We ran r2SCAN on 2H-SiC (P63mc) and found that its CBM shift per unit temperature at 300 K excluding lattice expansion is -0.09 meV/K, its zero-point shift ΔE<sub>CBM</sub> excluding lattice expansion is -92 meV and its conduction band edge shift at 300 K (fixed lattice) is -103 meV.
When Mg<sub>3</sub>WN<sub>4</sub> (No. 31) is calculated with r2SCAN, the VBM shift per unit temperature at 300 K excluding lattice expansion is 0.31 meV/K, the zero-point renormalization of the valence band maximum at fixed lattice parameters is 186 meV and the phonon-induced shift of the valence band top at T = 300 K in a fixed cell is 240 meV.
We ran r2SCAN on Ge(TeO<sub>3</sub>)<sub>2</sub> (No. 14) and found that its VBM shift per unit temperature at 300 K excluding lattice expansion is 0.46 meV/K, its zero-point renormalization of the valence band maximum at fixed lattice parameters is 242 meV and its phonon-induced shift of the valence band top at T = 300 K in a fixed cell is 322 meV.
When CuCd2GaSe4 (I-42m) is calculated with r2SCAN, the CBM shift per unit temperature at 300 K excluding lattice expansion is -0.08 meV/K, the zero-point shift ΔE<sub>CBM</sub> excluding lattice expansion is -14 meV and the conduction band edge shift at 300 K (fixed lattice) is -33 meV.
We ran r2SCAN on AgInS<sub>2</sub> (No. 33) and found that its VBM shift per unit temperature at 300 K excluding lattice expansion is 0.04 meV/K, its zero-point renormalization of the valence band maximum at fixed lattice parameters is 40 meV and its phonon-induced shift of the valence band top at T = 300 K in a fixed cell is 38 meV.
When Mg<sub>2</sub>CdS<sub>3</sub> (No. 43) is calculated with r2SCAN, the CBM shift per unit temperature at 300 K excluding lattice expansion is -0.34 meV/K, the zero-point shift ΔE<sub>CBM</sub> excluding lattice expansion is -71 meV and the conduction band edge shift at 300 K (fixed lattice) is -145 meV.
When CdTe (P6422) is calculated with r2SCAN, the CBM shift per unit temperature at 300 K excluding lattice expansion is -0.05 meV/K, the zero-point shift ΔE<sub>CBM</sub> excluding lattice expansion is -14 meV and the conduction band edge shift at 300 K (fixed lattice) is -26 meV.
When 1T-HfSe<sub>2</sub> is calculated with r2SCAN, the CBM shift per unit temperature at 300 K excluding lattice expansion is -0.07 meV/K, the zero-point shift ΔE<sub>CBM</sub> excluding lattice expansion is -28 meV and the conduction band edge shift at 300 K (fixed lattice) is -37 meV.